First-principles data

With rigid-ion Morse (force field), we obtain for GeSi2O6 (space group C2) (+2.4% uniaxial strain along [001]) an energy relative to the unstrained structure of 1.808 meV/atom and a uniaxial stress σ (positive in tension) of 1.712 GPa.